First-principles data

Calculations on the reaction Ru(acac)2(CO)2* → Ru(CH3C(O)CHC(CH2)O)(acac)(CO)2* + H* on Ru(0001) precovered with 5.0 H per nm² (1.59 nm² cell, acac: acetylacetonate) with harmonic transition-state theory on rev-vdW-DF2 (remark: this method missed its lab check on clean surfaces' barriers; the search may have missed a lower arrangement of the layer; may be too fast, as any rise to the separated fragments isn't counted) yield a log10(k_f/s⁻¹) at 200 °C of 13.0, a log10(k_f/s⁻¹) at 300 °C of 13.1 and a log10(k_f/s⁻¹) at 400 °C of 13.1.
With harmonic transition-state theory on rev-vdW-DF2, we obtain for the reaction Mo((CH3)3CN)2(N(CH3)2)2* → Mo((CH3)3CN)(N(CH3)2)2* + (CH3)3CN* on Mo(110) precovered with 3.4 N(CH3)2 per nm² (slab cell with a surface area of 1.75 nm²) (remark: this method missed its lab check on clean surfaces' barriers; may be too fast, as any rise to the separated fragments isn't counted) a log10(k_f/s⁻¹) at 200 °C of -7.9, a log10(k_f/s⁻¹) at 300 °C of -5.7, a log10(k_f/s⁻¹) at 400 °C of -4.1 and a decadic logarithm of the reactive sticking coefficient at 300 °C in the absence of blocking by the layer of -20.6.
With harmonic transition-state theory on rev-vdW-DF2, we obtain for the MoSi2(112) surface reaction MoCl5* → MoCl4* + Cl* (tetragonal structure, Si-terminated slab, 16.9 at./nm² of preadsorbed Si) (slab cell with a surface area of 1.24 nm²) (remark: this method missed its lab check on clean surfaces' barriers; the surface itself rearranges; the layer rearranges into a lower form than its reference; the layer has a lower arrangement that the search missed; counts from the reactant's rearranged layer; the top may be too high, as its layer is in a higher form than the reactant's; may be too fast, as any rise to the separated fragments isn't counted) a log10(k_f/s⁻¹) at 200 °C of 8.0, a log10(k_f/s⁻¹) at 300 °C of 8.9 and a log10(k_f/s⁻¹) at 400 °C of 9.5.
With harmonic transition-state theory on RPBE//rev-vdW-DF2, we obtain for the loss of one H atom from adsorbed CH3C(CH3)NH2 to the Rh(111) surface, leaving CH3C(CH3)NH* and H* a log10(k_f/s⁻¹) at 200 °C of 0.2, a log10(k_f/s⁻¹) at 300 °C of 2.4, a log10(k_f/s⁻¹) at 400 °C of 4.0 and a log10 of the reverse reaction rate per site in s⁻¹ at unit coverages and 300 °C of 1.9.
Calculations on the loss of one H atom from adsorbed CH2CC(O)CCHCHC to the Ir(111) surface, leaving CHCC(O)CCHCHC* and H* with harmonic transition-state theory on RPBE//rev-vdW-DF2 yield a log10(k_f/s⁻¹) at 200 °C of 8.4, a log10(k_f/s⁻¹) at 300 °C of 9.2, a log10(k_f/s⁻¹) at 400 °C of 9.8 and a log10 of the reverse reaction rate per site in s⁻¹ at unit coverages and 300 °C of 7.2.